Simulation summary

r2SCAN meta-GGA run on cubic PTO [No. 221], Pmmm initial structure (remark: doubtful: it includes the strain energy of another functional's geometry) finished: energy relative to the I4/m structure = 27.79 meV/atom